DFT results

formula, symmetry, functional, largest atomic moment [μB], magnetisation [T], size of the spin polarisation at Fermi level [%], lead of parallel spins over the best other order [meV per magnetic atom]
alpha-CrSr2O4, I4/mmm, DFT-r2SCAN, 1.59, 0.00, 0.00, -15